First-principles data

In4AlP3N2 (Cm) by DFT (PBEsol) => mean atomic volume 19.8 A^3/atom
CsGeSbCl6 (P312) by PET-OMAD-S (machine-learned potential) => mean atomic volume 34.8 A^3/atom